Computed values

Ag2CuAsTe4 [I-4], -1% biaxial strain in the (110) plane by hybrid DFT (HSE06) -> strain energy 1.356 meV per atom, average in-plane stress (σ$_{xx}$ + σ$_{yy}$)/2 (tensile > 0) -0.728 GPa
wurtzite zinc sulphide, +1.5% shear strain between [0001] and [1-100] by DFT (r2SCAN) -> strain energy 0.406 meV per atom, stress in shear 0.444 GPa
Cs₂ZnF₅ [P4/mmm], (001) plane strained biaxially by -1% by hybrid DFT (HSE06) -> strain energy 0.343 meV per atom, average in-plane stress (σ$_{xx}$ + σ$_{yy}$)/2 (tensile > 0) -0.324 GPa
SrOs2O6 [P-31m], +1.5% biaxial strain in the (0001) plane by hybrid DFT (HSE06) -> strain energy 5.769 meV per atom, average in-plane stress (σ$_{xx}$ + σ$_{yy}$)/2 (tensile > 0) 4.458 GPa
IrN2 [P21/c], -1.5% uniaxial strain along [100] by DFT (r2SCAN) -> strain energy 4.904 meV per atom, axial stress under uniaxial loading (tensile positive) -11.54 GPa
Al$_{3}$NPAs [P3m1], +0.5% biaxial strain in the (11-20) plane by DFT-PBEsol -> strain energy 0.400 meV per atom, average in-plane stress (σ$_{xx}$ + σ$_{yy}$)/2 (tensile > 0) 0.830 GPa
wolframite-type MgWO4 [P2/c], +2% biaxial strain in the (001) plane by DFT-PBEsol -> strain energy 6.425 meV per atom, average in-plane stress (σ$_{xx}$ + σ$_{yy}$)/2 (tensile > 0) 4.507 GPa
Ag$_{8}$SF$_{6}$ [R$\bar{3}$], +1.5% biaxial strain in the (10-10) plane, other dimensions held by DFT (r2SCAN) -> strain energy 3.154 meV per atom, average in-plane stress (σ$_{xx}$ + σ$_{yy}$)/2 (tensile > 0) 2.039 GPa